Simulation summary

1. tetragonal AlPS2Se2 (P-4, #81): LDA me* 0.76 mₑ
2. monoclinic Mg3Zn3SSe5 (Cm, #8), 2 + 2 superlattice: LDA me* 0.14 mₑ
3. monoclinic Zr2S3Te (C2, #5): GLLB-SC me* 1.03 mₑ
4. trigonal HgPbMg2Se4 (P3m1, #156), 1 + 1 superlattice: PBE me* 0.14 mₑ
5. Mg6SSe5 (Cm): GLLB-SC me* 0.25 mₑ
6. trigonal CdHgZn2Te4 (P3m1, #156), 1 + 1 superlattice: LDA me* 0.04 mₑ
7. low-cristobalite AlPO4: LDA me* 0.54 mₑ
8. trigonal MgCdZn2Te4 (P3m1, #156), 1 + 1 superlattice: PBE+D3(BJ) me* 0.10 mₑ
9. tetragonal CdZnSe2 (P-4m2, #115): PBEsol me* 0.08 mₑ
10. orthorhombic HfSnGeSiO8 (Cmm2, #35), 1 + 1 superlattice: r2SCAN me* 0.36 mₑ
11. orthorhombic Zn2GeSe2S2 (Fmm2, #42), 1 + 1 superlattice: PBE+D3+U (remark: doubtful) me* 0.61 mₑ
12. LaScO3 (P63/mmc): LDA me* 1.01 mₑ
13. NaLiMgGeO4 (C2/m), 2 + 2 superlattice: PBEsol me* 0.37 mₑ
14. trigonal CsKSn2P2 (P3m1, #156), 2 + 2 superlattice: r2SCAN me* 0.16 mₑ
15. hexagonal delafossite CuScO2: r2SCAN me* 0.97 mₑ
16. hexagonal HCaOCl (P63mc, #186): PBE me* 0.42 mₑ
17. InAlAsP (Pmm2): PBE me* 0.09 mₑ
18. tetragonal CdZnSeS (P-4m2, #115), 2 + 2 superlattice: r2SCAN me* 0.13 mₑ
19. GaSbSe3 (Cc): PBE me* 0.58 mₑ
20. trigonal H2Cd2O2BrCl (P3m1, #156), 3 + 3 superlattice: PBEsol me* 0.28 mₑ
21. orthorhombic CuGaSeS (I212121, #24), 1 + 1 superlattice: r2SCAN me* 0.11 mₑ
22. tetragonal Hf2SiGeO8 (I-4, #82): r2SCAN me* 1.31 mₑ
23. triclinic MgZnSi2S6 (P1, #1), 1 + 1 superlattice: PBE me* 0.67 mₑ
24. trigonal Zn2SeS (P3m1, #156), 2 + 2 superlattice: PBE me* 0.13 mₑ